DFT results

compound; symmetry; system; theory; remark; γ_surf [J m-2]; measured
RuNiAl2; P4/mmm; (110) surface, 4.2 Å film; DFT-r2SCAN; doubtful: it includes the strain energy of another functional's geometry; 2.27; -
chalcopyrite InLiTe2(110) surface; -; 9.2 Å thick layer; DFT-PBEsol; doubtful: it includes the strain energy of another functional's geometry; 0.33; -
WMoO4; Cmmm; (010) surface, 10.5 Å film; DFT-r2SCAN; doubtful: it includes the strain energy of another functional's geometry; 1.63; -
hcp Zn(10-10) surface; P6_3/mmc; 11.3 Å thick layer; LDA (VWN); doubtful: it includes the strain energy of another functional's geometry; 0.99; Zn (hcp, P63/mmc): mean surface energy 0.8 J/m²
niningerite (MgS); -; (001)-oriented surface, 15.5 Å thick layer; BLYP; -; 0.32; -
V2ZrN3(10-10) surface; P-3m1; 10.4 Å thick layer; MACE-MPA-0 (machine-learned potential); -; 1.54; -
Al2NP(11-20) surface; P3m1; 7.0 Å thick layer; DFT-r2SCAN; doubtful: it includes the strain energy of another functional's geometry; 0.47; -
MgGeO3(100) surface; C2/m; 6.2 Å thick layer; DFT-PBE; doubtful: it includes the strain energy of another functional's geometry; 0.19; -